Computed values

Formula	Symmetry	System	Functional	Remark	Result	observed
cubic Mg$_{4}$GaPb	Fd$\bar{3}$m, cubic	-	MACE-MPA-0 (machine-learned potential)	-	bulk modulus 38 GPa	-
trigonal Mg$_{4}$Cd$_{2}$STe$_{5}$	P3m1, trigonal	-	TM	-	density of states within about 0.4 eV of the Fermi level 0.124 states/eV per atom	-
trigonal MgSnH$_{6}$	P312, trigonal	-	DFT-PBEsol	without LO-TO splitting	top optical phonon 1686 cm-1	-
tetragonal FeCo$_{2}$Ni	I$\bar{4}$m2, tetragonal	-	DFT (LDA)	without LO-TO splitting	top optical phonon 292 cm-1	-
sphalerite zinc telluride	-	+2.4% [110]/[001] shear strain	MS-B86bl	-	hole mass (harmonic mean over directions) 0.209 m_e; energy relative to the unstrained cell 1.894 meV/atom; shear stress 0.743 GPa	unstrained ZnTe (zinc blende, F-43m): hole mass = 0.6 m_e (single value)
triclinic HfZrPdS$_{6}$	P1, triclinic	(010) plane strained biaxially by +2%, remaining dimensions unchanged	HLE16	-	hole mass (harmonic mean over directions) 1.003 m_e	-
BaPbAs	P21/m	-	PET-MAD-S 1.6 (machine-learned potential)	-	lowest optical phonon at the zone centre (negative if imaginary) 25.30 cm⁻¹	-
tetragonal xenon difluoride	I4/mmm, tetragonal	+1.5% [001] uniaxial strain	mBEEF	-	calculated band gap 3.7 eV	-
Nb2NiBi	P21/m	+0.5% biaxial strain in the (010) plane	DFT-PBEsol	-	density of states within about 0.2 eV of the Fermi level 0.835 states/eV per atom; energy relative to the unstrained cell 0.294 meV/atom; mean in-plane stress, positive in tension 0.454 GPa	-
rhombohedral Zn$_{2}$CrAl$_{3}$O$_{8}$	R$\bar{3}$m, rhombohedral	-	rigid-ion Morse (force field)	without LO-TO splitting	top optical phonon 931 cm-1	-
rhombohedral NbMoCo$_{10}$	R$\bar{3}$, rhombohedral	-	r2SCAN-L	doubtful: it includes the strain energy of another functional's geometry	energy of formation 0.1 eV/atom	-
MgVF6	I4/mmm	-	DFT-PBEsol	-	volume 14 Å³/atom	-